| compound | system | theory | remark | Bader charge on N in the ground state [e] | Bader atomic charge q(N) in the core-hole final state, hole charge counted [e] | increase in the adsorbate's Bader electron population with the core hole (an overestimate of the charge transfer) |
|---|---|---|---|---|---|---|
| fluorinated monoclinic HfO2(001) with 7.6 × 10¹⁴ bridging F atoms/cm² | N atom (bonded to 3 H, and to Hf of the surface; donating an H bond to O) of intact adsorbed NH3, surface coverage 0.95 nm⁻² | r2SCAN on r2SCAN+rVV10 geometries | one of several forms of this termination; the surface is metastable, as it has a lower form | -1.30 | -1.32 | 0.17 |